DFT results

Formula	Space group	Method	Remark	Result
Rh5Sr2B2	R-3m	DFT-r2SCAN	metallic, and in good metals electrons carry most of the heat	ratio of bulk modulus to shear modulus 2.40; P-wave velocity VP 5.02 km/s; shear sound velocity 2.60 km/s; average sound speed v_avg 2.91 km/s; Debye characteristic temperature 346 K; lower limit of lattice thermal conductivity 0.91 W m⁻¹ K⁻¹
AuCu2Y4Sb8	I-42m	DFT-r2SCAN	-	resistivity–mean free path product along the worst axis 38.0 ×10⁻¹⁶ Ω m²
Fr2LiMnH6	P-3m1	DFT-r2SCAN	-	number of electrons in occupied 3d states per Mn atom 5.8; normalized first moment of the occupied Mn 3d projected density of states about the VBM -2.44 eV; number of electrons in occupied 1s states per H atom 1.4; normalized first moment of the occupied H 1s projected density of states about the VBM -3.67 eV
PtBa3	Cmcm	r2SCAN+rVV10	-	interband ε2 averaged over 800–2500 nm 28